Calculated properties

CsMgCd3As3 (Pmm2) | r2SCAN+rVV10 | d_NN(Cd–As): 2.65 Å | d_NN(Mg–As): 2.67 Å | d_NN(Cs–As): 3.83 Å
CrGeOS (Cm) | r²SCAN | d_NN(Ge–O): 1.81 Å | d_NN(Cr–O): 2.00 Å | d_NN(Ge–S): 2.46 Å
C5H16ClN2O4PPd (P-1) | r2SCAN+rVV10 | d_NN(H–O): 0.97 Å | d_NN(N–H): 1.02 Å | d_NN(H–C): 1.09 Å | d_NN(N–C): 1.48 Å | d_NN(P–O): 1.50 Å | d_NN(N–Pd): 2.00 Å
YZn13 (Fm-3c) | r²SCAN | NN Zn–Zn separation: 2.49 Å | d_NN(Y–Zn): 3.47 Å
C7H3NO6U (P212121) | r2SCAN+rVV10 | d_NN(C–H): 1.08 Å | d_NN(C–O): 1.26 Å | d_NN(C–N): 1.33 Å | d_NN(U–O): 1.77 Å
Cu2CdI2Br2 (P2) | r2SCAN+rVV10 | d_NN(Cu–Br): 2.47 Å | d_NN(Cu–I): 2.57 Å | d_NN(Cd–Br): 2.64 Å
CaAg3Sn3 (R-3) | r²SCAN | d_NN(Ag–Sn): 2.83 Å | d_NN(Ca–Ag): 3.14 Å
BaSrBiInO6 (F-43m) | r²SCAN | d_NN(Bi–O): 2.08 Å | d_NN(In–O): 2.12 Å | d_NN(Ba–O): 2.97 Å | d_NN(Sr–O): 2.97 Å
SrLaAu2 (P4/mmm) | r²SCAN | d_NN(La–Au): 3.27 Å | d_NN(Sr–Au): 3.27 Å
ScHf3Mn8 (Cm) | r²SCAN | NN Mn–Mn separation: 2.46 Å | d_NN(Hf–Mn): 2.90 Å | d_NN(Sc–Mn): 2.92 Å
Ag5SbO4 (C2/m) | r²SCAN | d_NN(Sb–O): 1.93 Å | d_NN(Ag–O): 2.29 Å
ordered Ba0.8Sr0.2Cl2 (I4/m) | r2SCAN+rVV10 | d_NN(Sr–Cl): 3.05 Å | d_NN(Ba–Cl): 3.14 Å
CsTb(CO3)2 (C2/c) | r²SCAN | d_NN(C–O): 1.27 Å | d_NN(Tb–O): 2.33 Å | d_NN(Cs–O): 2.98 Å
Ba3SrNi (Cc) | r2SCAN+rVV10 | d_NN(Ba–Ni): 2.98 Å | d_NN(Sr–Ni): 3.00 Å
BaInSn4 (Immm) | r²SCAN | NN Sn–Sn separation: 2.94 Å | d_NN(In–Sn): 3.30 Å | d_NN(Ba–Sn): 3.70 Å
RbCuTiS3 (P21/m) | r²SCAN | d_NN(Cu–S): 2.25 Å | d_NN(Ti–S): 2.38 Å | d_NN(Rb–S): 3.29 Å
In3ThI7 (Cm) | r2SCAN+rVV10 | d_NN(Th–I): 3.05 Å | d_NN(In–I): 3.25 Å
InGa (Pmmm) | r²SCAN | d_NN(In–Ga): 3.11 Å
RbKCo2Br8 (P1) | r2SCAN+U+rVV10 | d_NN(Co–Br): 2.31 Å | d_NN(K–Br): 3.27 Å | d_NN(Rb–Br): 3.55 Å
Ca4BiI5 (C2/m) | r2SCAN+rVV10 | d_NN(Ca–Bi): 3.10 Å | d_NN(Ca–I): 3.13 Å
AgTeSeCl (P21/c) | r2SCAN+rVV10 | d_NN(Ag–Cl): 2.55 Å | d_NN(Te–Se): 2.57 Å
ScCr4Al8 (I4/mmm) | r²SCAN | NN Cr–Cr separation: 2.58 Å | d_NN(Cr–Al): 2.59 Å | d_NN(Sc–Al): 3.08 Å
LaCeSbBr2 (P3m1) | r2SCAN+rVV10 | d_NN(Ce–Br): 3.08 Å | d_NN(La–Br): 3.11 Å | d_NN(Ce–Sb): 3.15 Å
Mn2Rh3Ge (Cmmm) | r²SCAN | d_NN(Rh–Ge): 2.53 Å | d_NN(Mn–Rh): 2.61 Å
CaFe2Ni3 (P6/mmm) | r²SCAN | d_NN(Fe–Ni): 2.41 Å | d_NN(Ca–Fe): 2.93 Å
Lu(OH)3 (R-3) | r²SCAN | d_NN(O–H): 0.98 Å | d_NN(Lu–O): 2.21 Å
Cs2TaSeCl5 (I4mm) | r2SCAN+rVV10 | d_NN(Ta–Se): 2.34 Å | d_NN(Ta–Cl): 2.41 Å | d_NN(Cs–Se): 3.63 Å
GdNpO5 (C2/c) | r²SCAN | d_NN(Np–O): 1.88 Å | d_NN(Gd–O): 2.28 Å
YAgSnTe3 (P21/m) | r2SCAN+rVV10 | d_NN(Ag–Te): 2.80 Å | d_NN(Y–Te): 3.07 Å | d_NN(Sn–Te): 3.24 Å
Ba2PdAuBi2 (P-6m2) | r2SCAN+rVV10 | d_NN(Au–Bi): 2.77 Å | d_NN(Pd–Bi): 2.77 Å | d_NN(Ba–Pd): 3.62 Å
RhPdSb4 (P21/c) | r²SCAN | d_NN(Rh–Sb): 2.62 Å | d_NN(Pd–Sb): 2.69 Å
Zr3AgGa3 (C2/m) | r²SCAN | NN Ga–Ga separation: 2.42 Å | d_NN(Ag–Ga): 2.50 Å | d_NN(Zr–Ga): 2.80 Å